PBEsol ΔSCF on r²SCAN+rVV10 geometries gives a surface Si atom (bonded to 3 Si, and to Ni of the adsorbate; level with the adsorbate-free surface's top heavy atom) beside the adsorbed product of the step Si-H* + Ni(iPr-amd)2 → Si-Ni(iPr-amd)* + HiPr-amd (iPr-amd = N,N'-diisopropylacetamidinato) on Si(100)-(2×1), with one H on each dimer atom (coverage 0.85 per nm²) (remark: its lab check passed, but had no case like this; the product may have lower forms) a binding energy Eb of the silicon 2p3/2 level with respect to the vacuum level of the surface without adsorbates (calibrated to one measured line) of 103.67 eV and a Si 2p3/2 core-level shift with respect to the substrate line of -0.33 eV. PBEsol ΔSCF on r²SCAN+rVV10 geometries predicts that a surface Si atom (bonded to H and 3 N; 0.3 Å below the adsorbate-free surface's top heavy atom) beside intact adsorbed SiHMe3 on bare (0001)-oriented β-Si3N4 surface (coverage 0.67 per nm²) (remark: its lab check passed, but had no case like this; the surface is metastable, as it has a lower form; at best metastable, as a reacted form is lower) has a binding energy Eb of the silicon 2p3/2 level with respect to the vacuum level of the surface without adsorbates (calibrated to one measured line) of 106.78 eV and a Si 2p3/2 core-level shift with respect to the substrate line of 0.06 eV. PBEsol ΔSCF on r²SCAN+rVV10 geometries predicts that a surface Si atom (bonded to Si and 2 Ge, and to Ga of the adsorbate; level with the adsorbate-free surface's top heavy atom) beside the adsorbed product of the step Si-H* + GaMe3 → Si-GaMe2* + CH4 on (100)-oriented Si0.5Ge0.5 in the 2×1 dimer reconstruction with one chemisorbed H at every dimer atom (coverage 0.82 per nm²) (remark: its lab check passed, but had no case like this; one random arrangement of the alloy; the product may have lower forms) has a binding energy Eb of the silicon 2p3/2 level with respect to the vacuum level of the surface without adsorbates (calibrated to one measured line) of 103.91 eV and a Si 2p3/2 core-level shift with respect to the substrate line of -0.17 eV. r²SCAN ΔSCF on r²SCAN+rVV10 geometries gives a surface Si atom (bonded to 4 O, and to N of the adsorbate; 1.5 Å below the adsorbate-free surface's top heavy atom) beside intact adsorbed (3-aminopropyl)triethoxysilane on dehydrated a-SiO2 surface carrying free OH groups (1.4 per nm²) alongside strained, exposed Si atoms (coverage 0.69 per nm²) (remark: its lab check passed, but had no case like this; one small patch, and a learned potential made the glass; the surface is metastable, as it has a lower form) a binding energy Eb of the silicon 2p3/2 level with respect to the vacuum level of the surface without adsorbates (calibrated to one measured line) of 109.15 eV, a Si 2p3/2 core-level shift with respect to the substrate line of 0.34 eV, a ΔBE_initial(Si 2p3/2) vs. substrate peak of 0.68 eV and a final-state contribution to the Si 2p3/2 core-level shift relative to the substrate peak of -0.34 eV. PBEsol ΔSCF on r²SCAN+rVV10 geometries predicts that a Si atom (bonded to 3 I, and to O of the surface) of intact adsorbed SiI4 on surface-hydroxylated m-HfO2(-111) (2.3 OH_t and 2.3 OH_br per nm²) (coverage 0.76 per nm²) (remark: its lab check passed, but had no case like this; partly dissociated, with a bond stretched by over 18%; at best metastable, as a reacted form is lower) has a binding energy Eb of the silicon 2p3/2 level with respect to the vacuum level of the surface without adsorbates (calibrated to one measured line) of 107.64 eV. r²SCAN ΔSCF on r²SCAN+rVV10 geometries predicts that a Si atom (in ClH2Si; bonded to 2 H and Cl, and to N of the surface) of the adsorbed product of the step N-H* + SiH2Cl2 → N-SiH2Cl* + HCl on TiN(111) with a complete NH monolayer at the would-be N positions (coverage 1.08 per nm²) (remark: its lab check passed, but had no case like this; an idealized termination; the product may have lower forms) has a BE(Si 2p3/2) relative to the Fermi edge with single-line experimental calibration of 101.71 eV. HSE06 ΔSCF on r²SCAN+rVV10 geometries predicts that a Si atom (bonded to 2 H and 2 Cl, and to O of the surface) of intact adsorbed SiH2Cl2 on hydroxylated anatase TiO2(001) at a terminal OH coverage of 4.7 nm⁻² (coverage 0.78 per nm²) (remark: its lab check passed, but had no case like this; the real surface's full reconstruction is left out; partly dissociated, with a bond stretched by over 18%) has a binding energy Eb of the silicon 2p3/2 level with respect to the vacuum level of the surface without adsorbates (calibrated to one measured line) of 107.81 eV.